First-principles data

Crystal, System, Method, Remark, Result
α-quartz silicon dioxide, "N_{O}–Mg_{Si} center, charge +2, spin 1/2, about C1 symmetry, nucleus: Mg with 4 O at 1.82 to 2.14 Å, part of the defect, 2.88 Å from the atom with the most spin", r2SCAN on HSE06 geometries, "the sign means little, as η is near 1", ²⁵Mg quadrupolar coupling constant CQ 17.2 MHz
oxygen vacancy in low-density amorphous InGaZnO4 (5.53 g/cm³), "Fermi level at the conduction band minimum, against ½O2", r2SCAN, a learned potential made the glass; not checked against measurements, "sample-to-sample standard deviation of E_form at the most favourable site, charge state +2 0.19 eV; sample-to-sample standard deviation of E_form at the most favourable site, charge state 0 0.21 eV"